1. surface step H$_{2}$O* + F* → HF* + OH* on the (111) face of platinum: harmonic transition-state theory on optB88-vdW//rev-vdW-DF2 (remark: the same calculation in rev-vdW-DF2 missed its lab check on barriers; a lower minimum than the products' lies just after the saddle; the saddle is mainly another motion than the bond's breaking) log10 of the backward rate constant in s⁻¹ (300 °C, per site at unit coverages) 12.6
2. Cu [Fm-3m], solute Ga on the (111) surface, unreconstructed, with the B step (close-packed, with a triangular microfacet), on the vicinal (332) surface with terraces 11.7 Å wide, one Ga per 7.6 Å of step: r2SCAN+rVV10 on rescaled PBEsol geometries (remark: this method missed its lab check; sensitive to the k-mesh) binding energy to the step (from its best terrace site to its best step site, positive if it gathers at steps) 0.07 eV, change in the step energy per length (on moving the Ga from the terrace to the step) -9 meV/Å, log10 of the ratio of its best step site's occupancy to its best terrace site's (dilute Boltzmann estimate at 25 °C) 1.2, log10 of the ratio of its best step site's occupancy to its best terrace site's (dilute Boltzmann estimate at 200 °C) 0.8, log10 of the ratio of its best step site's occupancy to its best terrace site's (dilute Boltzmann estimate at 400 °C) 0.5
3. 4H-SiC, point defect Ir$_{\mathrm{i}}$, 4H polytype, charge +2, spin 1/2, about Cs symmetry, nucleus: Ir with 6 C at 2.17 to 2.36 Å and 5 Si at 2.18 to 2.63 Å, part of the defect and with the most spin: PBEsol on HSE06 geometries (remark: transition-metal guests' couplings missed their lab check; this charge is never the stable one; sensitive to the k-mesh; the orbital term is left out, and may be large; the isotropic part lacks core polarization) axial ¹⁹³Ir hyperfine coupling b (A∥ = a + 2b) 13.8 MHz
4. bare Ta(110), ordered monolayer of the phosphonic acid C2H7O3P (R-PO(OH)2 → RPO3H* + ½ H2, R = ethyl), 3.72 molecules per nm², 2 per cell: r2SCAN+rVV10 on rev-vdW-DF2 geometries (remark: this kind of calculation missed its lab check; such changes were mostly too negative) change in work function on coating -3.07 eV
5. Rh_Co defect 3.8 Å beneath the Co/Si-terminated (110) surface of CoSi$_{2}$: BEEF-vdW on rescaled rev-vdW-DF2 geometries (remark: the same calculation in rev-vdW-DF2 missed its lab check on pure metals) substitution energy (Rh taken from solid Rh, Co returned to ferromagnetic solid Co) 0.04 eV
6. SiHCl3 adsorbed on bare rutile SnO2(110), coverage 0.78 per nm², intact: r2SCAN+rVV10 (remark: not checked against measurements; depends on the slab's thickness; at best metastable, as a reacted form is lower in r2SCAN+rVV10) adsorption energy (negative if bound) -1.11 eV
7. clean molybdenum (110) surface, ordered monolayer of the alcohol C8H18O (R-OH → RO* + ½ H2, R = octyl), 4.77 molecules per square nanometre, with 1 in the computational cell: optB88-vdW on rev-vdW-DF2 geometries (remark: not checked against measurements; noisy by about 0.05 eV) work function of the uncoated surface 4.84 eV
8. Si, Al$_{\mathrm{Si}}$–C$_{\mathrm{i}}$ complex, overall spin moment 0 μB when the defect charge is +1, 1 μB when it is 0, metastable arrangement when it is 0: HISS (remark: it has rearranged away from the named sites; the same atoms are lower as another defect; such barriers missed their lab check, and real ones can be far lower) Marcus capture barrier (electron capture at charge +1) 1.39 eV, Marcus capture barrier (hole capture at charge 0) 2.11 eV
9. aluminum nitride AlN, Ca$_{\mathrm{Al}}$–Zn$_{\mathrm{Al}}$ complex, energetically preferred configuration in each charge state: HSE06 (remark: the spin is unsure; not checked against measurements) transition level above the valence band top at a hydrostatic volume change of -1.5% (+1/0) 0.401 eV, transition level above the valence band top at a hydrostatic volume change of +1.5% (+1/0) 0.410 eV, transition level above the valence band top at -2% biaxial strain in the (001) plane (+1/0) 0.561 eV, transition level above the valence band top at +2% biaxial strain in the (001) plane (+1/0) 0.253 eV, transition level above the valence band top at -1% strain under uniaxial stress along [100] in the most favourable orientation (+1/0) 0.438 eV, transition level above the valence band top at +1% strain under uniaxial stress along [100] in the most favourable orientation (+1/0) 0.376 eV
10. free-standing Hf$_{0.5}$Zr$_{0.5}$O$_{2}$ slab (parent phase: tetragonal P42/nmc, orientation: (101), cation layers: 5), indexed on a 3.6 × 3.6 × 5.2 Å cell, Hf and Zr in alternate planes, with 1 × (3 O replaced by 2 N) on each face per 45 Å² cell: one-shot HSE06 on r2SCAN+rVV10 orbitals and geometries (remark: not checked against measurements; the bare film is only metastable; it may have no barrier to the lower form; only metastable) energy change from the bare film (per 3 O replaced by 2 N, taking up NH3 and giving off H2O, negative if favorable) 4.468 eV, change in ionisation energy from the bare film (from the bulk band edge, mean of both faces) -0.36 eV
11. the reaction ScBr3* → ScBr2* + Br* on Al/Sc-terminated Al3Sc(111) precovered with 16.4 Al per nm², 1.16 nm² cell: harmonic transition-state theory on RPBE//rev-vdW-DF2 (remark: the barrier may be too high, as the path starts above the reactants' lowest state; may be too fast, as any rise to the separated fragments isn't counted) log10 of the reaction probability per collision from the gas (300 °C) 0.0
12. hydrogen-doped cubic SrTiO$_{3}$ (space group Pm-3m), 4.17% O-site substitution, 2.1×10²¹ cm⁻³, neutral dopants arranged periodically, fixed undoped r2SCAN cell, without spin-orbit interaction: TASK on r2SCAN geometries (remark: not checked against measurements) band velocity relative to the undoped band's (corrected for the array's band folding, at the Fermi surface) 0.79, spectral weight kept by the unfolded band (at the Fermi surface) 97 %, share of the band on H (at the Fermi surface) 0.0 %, share of the band on the replaced atom before doping (at the Fermi surface) 0.1 %